Simulation summary

Crystal & Space group & Method & Average volume per atom [Å^3/atom] \\
\hline
In$_{3}$AsP$_{2}$ & Cc, No. 9 & r²SCAN+rVV10 & 26.3 \\